Computed values

## 6-layer AbACaCAbABcBAbABcB WS2, atomic planes listed from the bottom, A/B/C for anions and a/b/c for cations
optB86b-vdW results
remark: not checked against measurements
ΔV (electrostatic potential averaged over atomic sites, layer 2 − layer 1, counted from the bottom): 64.0 mV
ΔV (electrostatic potential averaged over atomic sites, layer 3 − layer 2, counted from the bottom): -57.2 mV
ΔV (electrostatic potential averaged over atomic sites, layer 4 − layer 3, counted from the bottom): -56.9 mV
ΔV (electrostatic potential averaged over atomic sites, layer 5 − layer 4, counted from the bottom): 56.3 mV
ΔV (electrostatic potential averaged over atomic sites, layer 6 − layer 5, counted from the bottom): -63.9 mV